Cl-saturated Si(001)-(2×1) surface, reaction AsH3(g) + Cl* → AsH2* + HCl(g) (exchange with a surface group; the two bonds swap partners) at a surface Si atom, lateral cell size 2.36 nm² by r²SCAN+rVV10 (remark: not checked against measurements) => intrinsic activation energy (adsorbed state to transition state) 1.15 eV, ΔE‡ relative to separated reactants 1.01 eV, reverse energy barrier from the product state before desorption 0.53 eV
amorphous SiO2 surface with 4.1 OH nm⁻², etch step (*O)2SiF(OH) + HCl(g) → (*O)2SiClF + H2O(g) (HCl replacing OH), Si site, starting bonds (Å): F 1.59, O 1.59, O 1.61, O 1.63, cell 1.45 nm² by ωB97M-V//r²SCAN+rVV10 with a CCSD(T) cluster correction (remark: r2SCAN+rVV10 missed its lab check on barriers; one patch of a glass that a learned potential made; one site of one small amorphous model; the reference surface relaxed to a lower form; the surface is metastable, as it has a lower form) => barrier height measured from the adsorbed state 0.96 eV, energy of the transition state relative to the isolated reactants 0.66 eV, transition-state energy relative to the adsorbed products 0.84 eV, overall barrier including desorption (largest rise from any state to a later one) 0.96 eV
F-covered Ru(0001) (1.0 F atoms per nm² on the terrace), etch step *RuF3 + *F → RuF4(g) (the Ru is an adatom, and takes F from the terrace), A = 1.01 nm² per surface cell by RPBE//r²SCAN+rVV10 (remark: not checked against measurements; a higher saddle may lie on the way; a structure isn't fully relaxed) => kinetic barrier 0.62 eV, transition-state energy relative to the adsorbed products 0.10 eV
Si(001)-(2×1):H surface, apart from the reacting sites, reaction Cl* + H* → HCl(g) (recombinative desorption) at the two atoms of one dimer (Si-Cl and Sn-H), lateral cell area of 2.36 nm² by HSE06-D3(BJ)//r²SCAN+rVV10 with a ωB97M-V cluster correction (remark: r2SCAN+rVV10 missed its lab check on barriers) => ΔE‡ 2.20 eV, energy barrier of the reverse surface reaction, from adsorbed products 0.15 eV, overall energy barrier including desorption (largest rise from any state to a later one) 2.42 eV
β-Si3N4(0001) with 6.0 NH2 and 6.0 NH per nm², reaction N-H* + ZrCl4 → N-ZrCl3* + HCl (first ligand exchange), 1.50 nm² cell by RPBE//r²SCAN+rVV10 (remark: r2SCAN+rVV10 missed its lab check on barriers; a higher saddle may lie on the way; other bonds change too) => ΔE‡ (from the adsorbed state) 1.35 eV, overall energy barrier including desorption (largest rise from any state to a later one) 1.35 eV